LDA gives Mn2HfTiO6 in R3 ((0001) in-plane biaxial strain of +1%, no out-of-plane cell relaxation) a mean NN distance of 1.980 angstrom, a shortest O–neighbor distance in the first coordination shell of 1.917 angstrom and a longest O bond length in the first coordination shell of 2.247 angstrom.
PBEsol gives BaSrZr2O6 in Pmm2 (uniaxial ε_[001] = +3%, ε⊥ = 0) a mean NN distance of 2.194 angstrom, a shortest O–neighbor distance in the first coordination shell of 2.029 angstrom and a longest O bond length in the first coordination shell of 2.270 angstrom.
PBE+D3(BJ) predicts that Sn2S2SeTe in P3m1 ((0001) in-plane biaxial strain of +2%, no out-of-plane cell relaxation) has a mean NN distance of 2.725 angstrom, a shortest S–neighbor distance in the first coordination shell of 2.643 angstrom and a longest S bond length in the first coordination shell of 2.651 angstrom.
PBE predicts that a sheet of CdSnCl6 has a mean NN distance of 2.503 angstrom, a height difference Δz between the highest and lowest atoms of 2.891 angstrom, a lattice parameter a of 6.615 angstrom and an average nearest-neighbor distance at the 6-coordinate Sn site of 2.480 angstrom.
r2SCAN gives CdIn4As4S in R3m (same cell size and shape as CdGa4As4S) a mean NN distance of 2.454 angstrom and an average nearest-neighbor distance at the 4-coordinate In site of 2.474 angstrom.
PBE gives LiZnAs in F-43m (same cell size and shape as LiZnP) a mean NN distance of 2.490 angstrom and an average nearest-neighbor distance at the 8-coordinate As site of 2.490 angstrom.
PBEsol gives HgZnTe2 in R3m (+3% biaxial strain in the (0001) plane, other dimensions held) a mean NN distance of 2.725 angstrom, a shortest Hg–neighbor distance in the first coordination shell of 2.834 angstrom and a longest Hg bond length in the first coordination shell of 2.839 angstrom.
LDA gives Ta3Mo in P4/mmm ((001) in-plane biaxial strain of -2.25%, no out-of-plane cell relaxation) a mean NN distance of 2.746 angstrom, a shortest Mo–neighbor distance in the first coordination shell of 2.746 angstrom and a longest Mo bond length in the first coordination shell of 2.746 angstrom.
LDA gives YScGa2N4 in P2/m (same cell size and shape as YScAl2N4) a mean NN distance of 2.136 angstrom and an average nearest-neighbor distance at the 6-coordinate Ga site of 2.127 angstrom.
PBE gives CoNi2Cu in P-6m2 (same cell size and shape as RuNi2Cu) a mean NN distance of 2.518 angstrom and an average nearest-neighbor distance at the 12-coordinate Co site of 2.547 angstrom.
PBE gives orthorhombic NiGe in Pnma ((001) in-plane biaxial strain of +1.6%, no out-of-plane cell relaxation) a mean NN distance of 2.371 angstrom, a shortest Ni–neighbor distance in the first coordination shell of 2.371 angstrom and a longest Ni bond length in the first coordination shell of 2.837 angstrom.
PBE gives Pb2Hg2SSe3 in Pm (on the lattice of Pb2Cd2SSe3) a mean NN distance of 2.895 angstrom and an average nearest-neighbor distance at the 6-coordinate Hg site of 2.888 angstrom.
PBE gives Pt3Pb2TeS in R3m (uniaxial ε_[0001] = -1.5%, ε⊥ = 0) a mean NN distance of 2.548 angstrom, a shortest S–neighbor distance in the first coordination shell of 2.327 angstrom and a longest S bond length in the first coordination shell of 2.327 angstrom.
PBE gives Sc2BiAlO6 in R3 (+4.5% shear, axes [11-20] and [0001]) a mean NN distance of 2.015 angstrom, a shortest Sc–neighbor distance in the first coordination shell of 2.050 angstrom and a longest Sc bond length in the first coordination shell of 2.313 angstrom.
PBE predicts that a 2D form of Pb3GeSe4 has a mean NN distance of 2.799 angstrom, a height difference Δz between the highest and lowest atoms of 2.533 angstrom, a lattice parameter a of 7.392 angstrom and an average nearest-neighbor distance at the 4-coordinate Pb site of 2.933 angstrom.
PBEsol predicts that Cd4Hg4S7Se in Pm ((001) in-plane biaxial strain of +1%, no out-of-plane cell relaxation) has a mean NN distance of 2.556 angstrom, a shortest Hg–neighbor distance in the first coordination shell of 2.550 angstrom and a longest Hg bond length in the first coordination shell of 2.659 angstrom.
PBEsol gives a 2D form of GaSc3SeTe5 a mean NN distance of 2.768 angstrom, a height difference Δz between the highest and lowest atoms of 7.443 angstrom, a lattice parameter a of 3.795 angstrom, a b-axis lattice constant of 13.40 angstrom and an average nearest-neighbor distance at the 7-coordinate Ga site of 3.057 angstrom.
PBE gives Y6ScInN8 in P2/m ((001) in-plane biaxial strain of +1%, no out-of-plane cell relaxation) a mean NN distance of 2.411 angstrom, a shortest N–neighbor distance in the first coordination shell of 2.357 angstrom and a longest N bond length in the first coordination shell of 2.476 angstrom.
PBEsol predicts that PbIn in R-3m (same cell size and shape as HgIn) has a mean NN distance of 3.021 angstrom and an average nearest-neighbor distance at the 6-coordinate Pb site of 3.021 angstrom.
PBEsol predicts that InSbNi2O6 in R3 ((0001) in-plane biaxial strain of +2%, no out-of-plane cell relaxation) has a mean NN distance of 2.049 angstrom, a shortest O–neighbor distance in the first coordination shell of 2.023 angstrom and a longest O bond length in the first coordination shell of 2.292 angstrom.
PBEsol gives a 2D form of CrCl3 (in-plane strain: +1.5%, biaxial) a mean NN distance of 2.332 angstrom, a height difference Δz between the highest and lowest atoms of 2.619 angstrom, a shortest Cl–neighbor distance in the first coordination shell of 2.332 angstrom and a longest Cl bond length in the first coordination shell of 2.332 angstrom.
PBEsol gives Ga3Al5N3As5 in Cm ((100) in-plane biaxial strain of +1.5%, no out-of-plane cell relaxation) a mean NN distance of 2.162 angstrom, a shortest Ga–neighbor distance in the first coordination shell of 1.943 angstrom and a longest Ga bond length in the first coordination shell of 2.656 angstrom.
PBE gives 3C-SiC in F-43m (+1.5% shear, axes [001] and [110]) a mean NN distance of 1.888 angstrom, a shortest Si–neighbor distance in the first coordination shell of 1.888 angstrom and a longest Si bond length in the first coordination shell of 1.905 angstrom.
r2SCAN gives NbW2MoSi8 in Cmmm ((100) in-plane biaxial strain of +3%, no out-of-plane cell relaxation) a mean NN distance of 2.644 angstrom, a shortest Si–neighbor distance in the first coordination shell of 2.642 angstrom and a longest Si bond length in the first coordination shell of 2.739 angstrom.
PBE predicts that Rb6ScAlO6 in Cm (same cell size and shape as Rb6GaAlO6) has a mean NN distance of 2.269 angstrom and an average nearest-neighbor distance at the 4-coordinate Sc site of 2.002 angstrom.
r2SCAN predicts that Ti3AlC2 in P63/mmc (-3% biaxial strain in the (0001) plane, other dimensions held) has a mean NN distance of 2.195 angstrom, a shortest Al–neighbor distance in the first coordination shell of 2.842 angstrom and a longest Al bond length in the first coordination shell of 2.980 angstrom.
PBEsol gives LaCo3B4O12 in R32 ((0001) in-plane biaxial strain of +3%, no out-of-plane cell relaxation) a mean NN distance of 1.524 angstrom, a shortest B–neighbor distance in the first coordination shell of 1.377 angstrom and a longest B bond length in the first coordination shell of 1.428 angstrom.
PBE gives Ni4GeSi3 in Pm (uniaxial ε_[001] = +1.6%, ε⊥ = 0) a mean NN distance of 2.311 angstrom, a shortest Si–neighbor distance in the first coordination shell of 2.286 angstrom and a longest Si bond length in the first coordination shell of 2.760 angstrom.
r2SCAN predicts that Al7Ge2Si7 in P3m1 (on the lattice of Sn7Ge2Si7) has a mean NN distance of 2.499 angstrom and an average nearest-neighbor distance at the 4-coordinate Al site of 2.687 angstrom.
PBE gives a 2D form of Bi2SeTe2 a mean NN distance of 3.076 angstrom, a height difference Δz between the highest and lowest atoms of 7.275 angstrom, a lattice parameter a of 4.337 angstrom and an average nearest-neighbor distance at the 6-coordinate Bi site of 3.095 angstrom.
r2SCAN predicts that Cd2YNbO6 in Cc (same cell size and shape as Mg2YNbO6) has a mean NN distance of 2.022 angstrom and an average distance from the Cd site to the atoms in its nearest-neighbour shell of 2.210 angstrom.
PBE predicts that HfTiO4 in Pmn21 (+2.25% shear strain between [001] and [010]) has a mean NN distance of 1.898 angstrom, a shortest O–neighbor distance in the first coordination shell of 1.799 angstrom and a longest O bond length in the first coordination shell of 2.092 angstrom.